Relaxed structures from a DFT study of the reaction Ir(CH2CHCH2)(CO)3* → Ir(CH2CHCH)(CO)3* + H* on Ir(111) precovered with 5.6 NH per nm²

They can include metastable forms and reference structures, such as a clean host or a free molecule. Learned potentials proposed many of the starting structures, and made any amorphous part.

A slab (H9Ir150N9), relaxed in rev-vdW-DF2 with the first 100 atoms held:
168
Lattice="13.643 0 0 -6.8215 11.8152 0 0 0 30" pbc="T T F"
Ir 1.364 0.788 6
Ir 4.093 0.788 6
Ir 6.821 0.788 6
Ir 9.55 0.788 6
Ir 12.279 0.788 6
Ir 0 3.151 6
Ir 2.729 3.151 6
Ir 5.457 3.151 6
Ir 8.186 3.151 6
Ir 10.914 3.151 6
Ir -1.364 5.514 6
Ir 1.364 5.514 6
Ir 4.093 5.514 6
Ir 6.822 5.514 6
Ir 9.55 5.514 6
Ir -2.729 7.877 6
Ir 0 7.877 6
Ir 2.729 7.877 6
Ir 5.457 7.877 6
Ir 8.186 7.877 6
Ir -4.093 10.24 6
Ir -1.364 10.24 6
Ir 1.364 10.24 6
Ir 4.093 10.24 6
Ir 6.822 10.24 6
Ir 0 0 8.228
Ir 2.729 0 8.228
Ir 5.457 0 8.228
Ir 8.186 0 8.228
Ir 10.914 0 8.228
Ir -1.364 2.363 8.228
Ir 1.364 2.363 8.228
Ir 4.093 2.363 8.228
Ir 6.822 2.363 8.228
Ir 9.55 2.363 8.228
Ir -2.729 4.726 8.228
Ir 0 4.726 8.228
Ir 2.729 4.726 8.228
Ir 5.457 4.726 8.228
Ir 8.186 4.726 8.228
Ir -4.093 7.089 8.228
Ir -1.364 7.089 8.228
Ir 1.364 7.089 8.228
Ir 4.093 7.089 8.228
Ir 6.821 7.089 8.228
Ir -5.457 9.452 8.228
Ir -2.729 9.452 8.228
Ir 0 9.452 8.228
Ir 2.729 9.452 8.228
Ir 5.457 9.452 8.228
Ir 0 1.575 10.456
Ir 2.729 1.575 10.456
Ir 5.457 1.575 10.456
Ir 8.186 1.575 10.456
Ir 10.914 1.575 10.456
Ir -1.364 3.938 10.456
Ir 1.364 3.938 10.456
Ir 4.093 3.938 10.456
Ir 6.822 3.938 10.456
Ir 9.55 3.938 10.456
Ir -2.729 6.301 10.456
Ir 0 6.301 10.456
Ir 2.729 6.301 10.456
Ir 5.457 6.301 10.456
Ir 8.186 6.301 10.456
Ir -4.093 8.665 10.456
Ir -1.364 8.665 10.456
Ir 1.364 8.665 10.456
Ir 4.093 8.665 10.456
Ir 6.821 8.665 10.456
Ir -5.457 11.027 10.456
Ir -2.729 11.027 10.456
Ir 0 11.027 10.456
Ir 2.729 11.027 10.456
Ir 5.457 11.027 10.456
Ir 1.364 0.788 12.684
Ir 4.093 0.788 12.684
Ir 6.821 0.788 12.684
Ir 9.55 0.788 12.684
Ir 12.279 0.788 12.684
Ir 0 3.151 12.684
Ir 2.729 3.151 12.684
Ir 5.457 3.151 12.684
Ir 8.186 3.151 12.684
Ir 10.914 3.151 12.684
Ir -1.364 5.514 12.684
Ir 1.364 5.514 12.684
Ir 4.093 5.514 12.684
Ir 6.822 5.514 12.684
Ir 9.55 5.514 12.684
Ir -2.729 7.877 12.684
Ir 0 7.877 12.684
Ir 2.729 7.877 12.684
Ir 5.457 7.877 12.684
Ir 8.186 7.877 12.684
Ir -4.093 10.24 12.684
Ir -1.364 10.24 12.684
Ir 1.364 10.24 12.684
Ir 4.093 10.24 12.684
Ir 6.822 10.24 12.684
Ir 5.451 0.011 14.877
Ir 8.174 0 14.899
Ir 10.92 -0.001 14.892
Ir -1.335 2.352 14.929
Ir 1.364 2.37 14.874
Ir 4.091 2.356 14.916
Ir 6.814 2.357 14.889
Ir 9.554 2.376 14.892
Ir -2.725 4.737 14.906
Ir 0.01 4.739 14.932
Ir 2.73 4.723 14.923
Ir 5.458 4.738 14.888
Ir 8.181 4.728 14.919
Ir -1.369 7.081 14.925
Ir 1.366 7.091 14.886
Ir 4.088 7.081 14.912
Ir 6.825 7.082 14.87
Ir 9.547 7.082 14.901
Ir 2.719 9.446 14.886
Ir 5.466 9.447 14.915
Ir 8.184 9.44 14.921
Ir -2.726 9.46 14.91
Ir -0.013 9.453 14.918
Ir -6.819 11.813 14.866
Ir -4.096 11.812 14.93
Ir 2.697 1.573 17.1
Ir 8.26 1.565 17.066
Ir 10.886 1.59 17.066
Ir -1.393 3.914 17.078
Ir 4.137 3.949 17.122
Ir 6.814 3.882 17.131
Ir 9.527 3.87 17.133
Ir 5.425 6.328 17.137
Ir 6.825 8.641 17.115
Ir -4.112 8.714 17.145
Ir 1.406 8.727 17.146
Ir 4.021 8.676 17.06
Ir 2.725 11.021 17.066
Ir 5.39 10.987 17.145
Ir -2.736 11.054 17.145
Ir 0.025 11.061 17.143
Ir 1.356 3.915 17.205
Ir 2.804 6.305 17.163
Ir 8.132 6.264 17.24
Ir -1.361 8.696 17.201
Ir -5.427 10.965 17.153
Ir -0.071 1.578 17.292
Ir 5.455 1.568 17.251
Ir -2.722 6.249 17.267
Ir -0.006 6.267 17.281
N 9.514 5.381 18.445
N 1.469 5.508 18.436
N 6.731 7.124 18.444
N -2.793 7.932 18.418
N 0.072 7.957 18.415
N -1.35 11.745 18.445
N 6.795 11.675 18.388
N 1.425 2.335 18.453
N 5.456 3.202 18.458
H -2.786 7.938 19.443
H 0.068 7.989 19.439
H 6.785 11.636 19.412
H 1.442 2.345 19.478
H 5.469 3.222 19.481
H 9.508 5.349 19.469
H 1.479 5.483 19.461
H 6.688 7.15 19.467
H -1.34 11.728 19.47
